Computed values

Within r²SCAN+rVV10, the etch step (*O)3Si(OH) + HF(g) + NH3(g) → (*O)3SiF + H2O(g) + NH3(g) (HF replacing OH, with NH3 as the proton's relay) on α-quartz SiO₂ (10-10) slab, vicinal silanol coverage 7.6 nm⁻² (A_cell = 1.31 nm²) is found to have a pre-reaction highest occupied energy level of the slab with respect to vacuum of -8.50 eV, a slab conduction band minimum (CBM) including surface states, relative to vacuum, before reaction of -2.06 eV, a position of the slab's highest occupied electronic level after the step and loss of any gaseous product (vacuum level set to zero) of -8.36 eV and a slab LUMO energy vs. vacuum after reaction, with any gas-phase product removed of -2.06 eV.